Simulation summary

According to rev-vdW-DF2, ErI3 (space group R-3) has a V/N of 41 Å3/atom. According to r2SCAN meta-GGA, Mo<sub>2</sub>ReSi<sub>6</sub> (space group I4/mmm) has a mass per unit volume of 7.62 g/cm³, an E<sub>compound</sub> − E<sub>competing</sub> phases of 58 meV/atom, an E<sub>coh</sub> per atom of 5.59 eV/atom and a density of states at the Fermi level of 0.25 per eV per atom.